{"formula": "AlPtTa(110) surface", "sg": "F4̄3m", "case": "t_film = 10.6 Å", "xc": "WC", "remark": "doubtful: it includes the strain energy of another functional's geometry", "surface energy [J/m²]": 2.71}